Simulation summary

formula; space group; case; functional; result
ordered Rb₀.₅K₀.₅TlCl₂; P2/m, No. 10; -; PET-MAD-S 1.6 (machine-learned potential); formation energy -1.7 eV/atom
Ba₂VS₂Se₂; I4/mmm, No. 139; same cell size and shape as Ba₂TaS₂Se₂; HSE; net magnetization 0.1 μB/atom